Computed values

Compound; Symmetry; Case; experiment; Theory; Remark; Result
Pd5Mg; P-62m; -; -; r2SCAN; -; "density of states within about 0.2 eV of the Fermi energy 1.116 states/eV per atom; isotropic shear modulus μ (Hill approximation) 47.07 GPa; E_VRH 128.2 GPa; elastic tensor component C11 221.3 GPa; elastic tensor component C12 130.6 GPa; elastic tensor component C13 114.7 GPa"
Ca2ScVO6; P4/mmm; -; -; PBEsol; -; calculated band gap 0.0 eV
pyrochlore Lu2V2O7; Fd-3m; at 4 GPa; -; PBEsol; -; calculated band gap 0.0 eV
Ru2Si; Fm-3m; -; -; HSEsol; -; calculated band gap 0.0 eV
ordered Cs1.5Rb1.5Bi; P3m1; -; -; PET-OMAD-S (machine-learned potential); without LO-TO splitting; highest optical phonon frequency at Γ 81 cm-1
CeNi; Cmcm; under uniaxial strain of -0.5% in the [010] direction; -; HISS; -; "density of states within about 0.2 eV of the Fermi energy 0.613 states/eV per atom; mean magnitude of the group velocity on the Fermi surface 3.313 10⁵ m/s"
ordered Sn0.5Ge1.5C3; I-4m2; -; -; PET-OMAD-S (machine-learned potential); -; formation energy from the elements 0.8 eV atom⁻¹
LaMn2SiN; Cmcm; under uniaxial strain of +0.75% in the [100] direction; -; PET-OMat-S (machine-learned potential); -; cell volume per atom 15 A^3/atom
ZrMo2Mn; F-43m; in the TiMo2Mn lattice; -; PBEsol; -; "density of states within about 0.2 eV of the Fermi energy 0.728 states/eV per atom; mean magnitude of the group velocity on the Fermi surface 4.245 10⁵ m/s; max. atomic spin moment m_s 0.000 Bohr magnetons"
S; C2/c; sheared by +1.5% between the [010] and [001] axes; -; HSE06+D3; doubtful; hole effective mass m_h* harmonically averaged over directions 0.621 mₑ
ZnTe; F-43m; +2.4% shear strain between [110] and [001]; unstrained ZnTe (sphalerite, F-43m): band gap 2.25 eV (at Γ); PBEsol; -; calculated band gap 1.2 eV
Fe5Pt6Co; Cmmm; -; -; r2SCAN; -; magnetic moment 1.7 Bohr magnetons per atom
Ba2HfNbO6; Fm-3m; biaxially strained by +3% in the (111) plane; -; HSE12; -; density of states within about 0.2 eV of the Fermi energy 0.189 states/eV per atom
La2CoNiCu2Si4; P4mm; biaxially strained by +3% in the (110) plane; -; PET-OMat-S (machine-learned potential); -; cell volume per atom 17 A^3/atom
SiBiTe3; R-3; -; -; r²SCAN+D3(BJ); -; cell volume per atom 34 A^3/atom
YLuN2; P-3m1; biaxially strained by -1.2% in the (0001) plane; -; PBEsol; -; calculated band gap 0.0 eV